Simulation summary

- V2NiS4 (C2/m), (001) slab, slab thickness = 15.6 Å: vdW-DF2 electron work function 5.57 eV